Simulation summary

Q: What does DFT (PBEsol) give for Nb randomly substituted for Mo in molybdenum (space group Im-3m) (c = 6.0/100 per lattice site)?
A: The typical distance from Nb to the nearest Nb is 3.23 Å, the typical distance from Nb to the nearest Mo is 2.71 Å and the typical distance from Mo to the nearest Mo is 2.69 Å.